Calculated properties

compound, symmetry, case, theory, remark, result
wurtzite GaN with Mg on 16.7% of the cation sites and Si on 16.7% of the cation sites, -, "(0001) film at 0% biaxial strain, one quasi-random Ga32Mg8Si8N48 cell, lowest unconstrained path found for polarization reversal in 48 formula units", r²SCAN+rVV10, -, transition-state cell volume normalized per cation site 22.65 Å^3; transition-state c/a ratio 1.650; computed energy gap (at the transition state) 2.28 eV
N2H4* → NH2NH* + H* on Ru(0001) at a DMPD precoverage of 1.3 nm⁻², -, "1.59 nm² cell, dmpd: 2,4-dimethylpentadienyl", harmonic transition-state theory on optB88-vdW//rev-vdW-DF2, the same calculation in rev-vdW-DF2 missed its lab check on clean surfaces' barriers, "log10(kf/s⁻¹) at 200 °C 6.7; log10(kf/s⁻¹) at 300 °C 7.9; log10(kf/s⁻¹) at 400 °C 8.7; common logarithm of the rate constant of the back reaction in s⁻¹ per site, at 300 °C and unit coverages 1.5"
the reaction Ta(CH3)3Cl2* → Ta(CH3)3Cl* + Cl* on Si-terminated TaSi2(10-12) precovered with 7.9 Cl per nm², -, 1.53 nm² cell, harmonic transition-state theory on r²SCAN+rVV10//rev-vdW-DF2, "the same calculation in rev-vdW-DF2 missed its lab check on clean surfaces' barriers; the surface itself rearranges; the layer rearranges into a lower form than its reference; the layer has a lower arrangement that the search missed; counts from the reactant's rearranged layer; the top may be too high, as its layer is in a higher form than the reactant's; may include a further rebuilding of the surface; no saddle was found on the path; may be too fast, as any rise to the separated fragments isn't counted", log10(kf/s⁻¹) at 200 °C 1.4; log10(kf/s⁻¹) at 300 °C 3.8; log10(kf/s⁻¹) at 400 °C 5.5
Ir (iridium), Fm-3m, "Sn randomly substituted for Ir, mean over directions with stationary atoms, 5.8 defects for every 100 sites of the host lattice", r²SCAN + Kubo-Greenwood on PBEsol geometries, -, residual (zero-temperature) resistivity 26.5 μΩ-cm; specific residual resistivity of the defects ρ0/c 4.6 μΩ cm per % of sites
amorphous HfO2 with a surface OH density of 6.7 nm⁻², -, "Si atom (bonded to 3 H and N) of intact adsorbed SiH3(NMe2), at a coverage of 0.84/nm²", r²SCAN ΔSCF on r²SCAN+rVV10 geometries, "its lab check passed, but had no case like this; one small patch, and a learned potential made the glass", binding energy Eb of the silicon 2p3/2 level with respect to the vacuum level of the surface without adsorbates (calibrated to one measured line) 105.93 eV
the transition state of the gas-phase protolysis TaH(NH2)2Cp2 + NH3 → Ta(NH2)3Cp2 + H2, -, singlet path, ωB97X-D3(BJ), -, H–H bond-forming distance 0.96 angstrom; Mayer bond order (MBO) of the H–H bond being formed 0.50
"F/NH-terminated a-Si3N4 (4.3 F/nm², 4.3 NH/nm²)", -, "etch step (*N)2SiF2 + ClF3(g) → (*N)SiF3 + *N(ClF2) (ClF3 breaking the Si-N back bond; once the site has reacted with 1 HF), 1.16 nm² slab cell, reaction at the Si with starting bonds of 1.58 and 1.58 Å to F and 1.72 and 1.74 Å to N, of which the 1.72 Å one is cleaved", HSE06-D3(BJ)//r²SCAN+rVV10, "one patch of a glass that a learned potential made; one site of one small amorphous model; the surface is metastable, as it has a lower form", "computed thin-slab bandgap (before the etch step, surface states included) 5.04 eV; highest occupied orbital energy of the initial slab on the absolute vacuum scale -6.97 eV; LUMO level of the slab before the etch step (E_vac = 0) -1.93 eV"
NiSi (nickel monosilicide), Pnma, "As_Si–O_Ni pair with O off-center, MnP-type lattice, 96-site simulation cell, pair at r = 2.89 Å, nominal site separation 2.39 Å, coordination shells share no host atoms, 3 Si around O", r2SCAN meta-GGA, not checked against measurements; may include binding to the vacancy beside O, binding energy (positive for attraction) 0.302 eV
alpha-Al2O3, R-3c, "Ca on Al's site next to Ga on Al's site, charge 0, spin 1/2, about C1 symmetry, nucleus: Al with 6 O at 1.81 to 2.03 Å, 2.0 Å from the atom with the most spin", r²SCAN on HSE06 geometries, -, ²⁷Al CQ 4.80 MHz; net spin within the atom's Voronoi cell -0.007 electrons
antipolar orthorhombic (Pbca) ZrO2 with Nd on 6.25% of the cation sites and compensating vacancies on 1.56% of the O sites, -, "clamped to the polar phase's (001) plane at 0% biaxial strain, in its own lowest orientation, one quasi-random Zr30Nd2O63 cell", DFT (PBEsol), not checked against measurements, total energy difference with respect to the Pca2_1 ferroelectric film -3.9 meV per formula unit
an O vacancy with added 2 H near the interface of amorphous HfO2 on amorphous SiO2, -, 2.0 Å into the amorphous HfO2 from interface 1, r2SCAN meta-GGA, one site in one model; shallow levels aren't counted; the passivant doesn't stay bonded at the defect; the defect moves or rebonds away from this site, thermodynamically stable charge state with EF at the valence band maximum of amorphous HfO2 4 e; charge state of lowest formation energy at the conduction band minimum of amorphous HfO2 0.00 e
amorphous indium gallium zinc oxide with an atomic ratio of In:Ga:Zn = 1:3:6, -, "Ga atom (bonded to 4 O at 1.83 to 1.88 Å), melt-quench model no. 5, without defects", LAK on r²SCAN geometries, such values missed their lab check; a learned potential made the glass, ⁷¹Ga NMR quadrupolar coupling parameter C_Q -15.9 MHz
amorphous In-Zn oxide (In:Zn = 1:2), -, "O atom (neighbours Zn at 2.00 Å (which has 4 O), Zn at 2.03 Å (5 O), In at 2.13 Å (5 O), In at 2.19 Å (5 O)), defect-free, quenched sample 3", r2SCAN meta-GGA, not checked against measurements; a learned potential made the glass, initial-state chemical shift of the O 1s binding energy from its mean in the defect-free film 0.15 eV
orthorhombic Pca2₁ ZrO2, -, "(101) film, ε_biax = -2%, homogeneous ferroelectric switching, layer-swapping path (polar to spacer, spacer to polar)", HSE06 on r²SCAN+rVV10 geometries, "not checked against measurements; may be too low, as this method's own top may lie elsewhere", ferroelectric switching energy barrier 23.2 meV per formula unit
amorphous SiO2 surface with 4.1 OH groups per square nanometer, -, "reaction (O)2Al(OiPr)* + H2O → (O)2Al(OH)* + iPrOH (co-reactant's ligand exchange; following O-H* + AlMe2(OiPr) → O-AlMe(OiPr)* + CH4 and then O-H* + O-AlMe(OiPr)* → (O)2Al(OiPr)* + CH4; the grafted Al is bonded to two O, one OH and one Si of the surface), A_cell = 1.45 nm²", r²SCAN+rVV10, not checked against measurements; one patch of a glass that a learned potential made, "net energy change from isolated reactants to isolated products 0.31 eV; overall reaction energy at the most favourable site found (isolated reactants → isolated products) 0.06 eV; net energy change for adsorption plus surface reaction, starting from separated reactants and excluding product desorption -1.56 eV; ΔE for desorption of the volatile product 1.87 eV"
SiH2I2 on Si-terminated NbSi2(10-12) with 9.1 Cl atoms per nm² preadsorbed, -, slab cell with a surface area of 1.53 nm², r²SCAN+rVV10//rev-vdW-DF2, the same calculation in rev-vdW-DF2 missed its lab check on clean surfaces; the surface itself rearranges; the layer rearranges into a lower form than its reference; it may split as it lands; the layer has a lower arrangement that the search missed; the search may have missed a lower arrangement of the layer; may include a further rebuilding of the surface, energy of adsorption (negative = exothermic) -0.39 eV
WS2 (tungsten disulfide), P63/mmc, "2H, tensile loading ∥ [10-10], uniaxial stress state", r²SCAN+rVV10, -, gap between the layers (at 27.5% tensile strain) 3.046 Å; gap between the layers (at 30% tensile strain) 3.038 Å
6-atom Al cluster on bare C54-TiSi2(001), -, "lowest-energy geometry found, no chemical reaction with the support", DFT (PBEsol), "the same calculation in r2SCAN+rVV10 missed its lab check; a larger cell may hold a lower, longer shape; the thin slab distorts; the surface is metastable, as it has a lower form", formation energy per atom relative to the bulk metal -0.05 eV; binding energy per atom relative to free atoms (positive = bound) 3.86 eV; fragmentation energy into adsorbed clusters of 4 and 2 atoms 0.38 eV; fragmentation energy into adsorbed clusters of 3 and 3 atoms 0.31 eV
O(2×1)/Mo(110) with threefold-hollow adsorption at θ_O = 0.5, -, "Zr atom (in C9H24N3Zr; bonded to 3 N, H and C, and to 2 O of the surface) of reacted Zr(NEtMe)4 (split into C9H24N3Zr (on Mo and O) and C3H8N (on Mo)), at a coverage of 0.55/nm²", r²SCAN on r²SCAN+rVV10 geometries, other products may be lower, "Bader effective charge of zirconium in the ground state 2.29 e; Bader charge on Zr in the core-hole state, including the charge of the hole 2.05 e; Bader electrons gained by the adsorbate upon core-hole creation (overestimates the charge transfer) 0.93"
AlN(0001) with 75% F coverage relative to the top-layer Al sites, -, "surface Al atom (bonded to 3 N and F; 1.8 Å below the adsorbate-free surface's top heavy atom) beside intact adsorbed HNMe2, at a coverage of 1.00/nm²", r²SCAN ΔSCF on r²SCAN+rVV10 geometries, "its lab check passed, but had no case like this; the slab has an unscreened polarization field; the slab's own field lowers the top's lines by roughly 0.55 eV against the substrate's; its calibration, in a metal, may not carry over; a bond of the surface opens", binding energy Eb of the aluminum 2p3/2 level with respect to the vacuum level of the surface without adsorbates (calibrated to one measured line) 80.86 eV
RhAl (rhodium aluminide), Pm-3m, "Mn diffusing by the vacancy mechanism, substitutional on the Rh site, paired with V_Rh", r2SCAN meta-GGA, -, Bader charge on Mn at the saddle point -1.64 e; magnetic moment of Mn at the transition state 0 Bohr magnetons; transition-state relaxation volume -0.7 Å^3; closest Mn-Al contact in the saddle-point configuration 2.38 angstrom; closest Mn-Rh contact in the saddle-point configuration 2.97 angstrom
Si(111) with a monolayer of H (one on each outermost Si atom), -, "etch step (*Si)GeH2Cl + H2O(g) → *SiH + GeH2Cl(OH)(g) (H2O breaking the last Ge-Si back bond), A_cell = 1.15 nm²", HSE06-D3(BJ)//r²SCAN+rVV10, r2SCAN+rVV10 missed its lab check on barriers; a lower path may exist, activation energy from the adsorbed state 1.85 eV; E(TS) − E(separated reactants) 1.62 eV; reverse activation barrier with respect to the adsorbed final state 1.40 eV
short-circuited Ru(0001)/ZrO2(111)/Ru(0001) capacitor with a polar Pca2_1 film, -, "6 cation planes thick, hcp Ru strained to fit the film, abrupt single-domain model, polarization counted from cubic fluorite, with 1/2 H added for each outermost cation at its top interface", LDA on r²SCAN+rVV10 geometries, not checked against measurements, "ΔΦBn (mean of top and bottom interfaces, up minus down polarization) -0.09 eV; energy difference between the two polarisation directions (upward minus downward) -0.18 J/m2"
a-In-Ga-O (cation ratio In:Ga = 1:1), -, "Ga atom (bonded to 4 O; to 5 O without the defect; 1.84 Å from the defect) at an O vacancy (charge +2; the missing O was bonded to 1 In and 2 Ga; nearest metals Ga at 1.8 Å, In at 1.9 Å, Ga at 2.9 Å, Ga at 3.2 Å and In at 3.7 Å)", LAK on r²SCAN geometries, such values missed their lab check; a learned potential made the glass, ⁷¹Ga NMR quadrupolar coupling parameter C_Q 21.5 MHz